1. Mo(NH3)F4 on β-Mo2N(001) with both Mo and N atoms in the terminating layer: rev-vdW-DF2 (remark: this method missed its lab check) formation energy (against Mo(s), HF(g), NH3(g) and H2(g)) -6.19 eV